DFT results

We ran r2SCAN+rVV10 on the reaction C2H5* → H* + C2H4(g) (β-hydride elimination; the group's β H atom goes to a surface Sb atom that is bonded to its site) at two bonded surface atoms (Al-C2H5 and bare Sb) on otherwise uncovered (110) surface of AlSb (1.61 nm² simulation cell) and found that its Bader charge of the reacting Sb atom at the transition state is -1.15 e, its Bader charge of the reacting Al atom at the transition state is 1.96 e and its Bader charge of the reacting H atom at the transition state is -0.18 e.